Computed values

HfO₂ (P4₂/nmc, No. 137), nickel substituting for hafnium by G0W0 from r2SCAN + r2SCAN relaxation energies (remark: less sure for a partly filled d or f shell; the host's gap may be too narrow; not converged with the cell's size; not checked against measurements) -> transition level above valence band (-3/-4) 5.33 eV